1. Ca3P [Pnma]: r2SCAN calculated density 2.02 g/cm3, energy above the convex hull of competing phases 88 meV atom⁻¹, atomisation energy per atom 3.16 eV per atom, electronic DOS g(E<sub>F</sub>) 0.26 per eV per atom
2. CdInGaTe<sub>4</sub> [I-4]: r²SCAN+rVV10 calculated density 5.64 g/cm3, energy above the convex hull of competing phases 9 meV atom⁻¹, atomisation energy per atom 2.88 eV per atom
3. SrPd<sub>2</sub>Tl<sub>3</sub> [P6/mmm]: r2SCAN calculated density 10.29 g/cm3, energy above the convex hull of competing phases 123 meV atom⁻¹, atomisation energy per atom 2.99 eV per atom, electronic DOS g(E<sub>F</sub>) 0.54 per eV per atom
4. Nb<sub>2</sub>PN [P6<sub>3</sub>/mmc]: r²SCAN+rVV10 calculated density 7.16 g/cm3, energy above the convex hull of competing phases 229 meV atom⁻¹, atomisation energy per atom 6.49 eV per atom, electronic DOS g(E<sub>F</sub>) 0.50 per eV per atom
5. HfTaTc [Cmcm]: r2SCAN calculated density 14.36 g/cm3, atomisation energy per atom 7.26 eV per atom, electronic DOS g(E<sub>F</sub>) 0.77 per eV per atom
6. Y<sub>2</sub>C<sub>2</sub>S [C2/m]: PBEsol calculated density 4.76 g/cm3, electronic DOS g(E<sub>F</sub>) 0.26 per eV per atom
7. Cs2Pd3Bi3 [P-6m2], no spin: r²SCAN+rVV10 calculated density 7.47 g/cm3, atomisation energy per atom 3.18 eV per atom, electronic DOS g(E<sub>F</sub>) 0.492 per eV per atom
8. Ba2GeS [Pnma]: r²SCAN+rVV10 calculated density 4.86 g/cm3, atomisation energy per atom 4.43 eV per atom, electronic DOS g(E<sub>F</sub>) 0.081 per eV per atom
9. MgZnP2 [P4/mmm]: r2SCAN calculated density 3.64 g/cm3, energy above the convex hull of competing phases 476 meV atom⁻¹, atomisation energy per atom 2.55 eV per atom, electronic DOS g(E<sub>F</sub>) 0.59 per eV per atom
10. Na<sub>3</sub>NO<sub>4</sub> [Cm]: r2SCAN calculated density 2.63 g/cm3, energy above the convex hull of competing phases 54 meV atom⁻¹, atomisation energy per atom 3.52 eV per atom
11. Rb2InAlF6 [Fm-3m]: r²SCAN+rVV10 calculated density 4.21 g/cm3, energy above the convex hull of competing phases 59 meV atom⁻¹, atomisation energy per atom 4.51 eV per atom
12. GaSbCl [P-3m1]: r²SCAN+rVV10 calculated density 4.00 g/cm3, atomisation energy per atom 3.00 eV per atom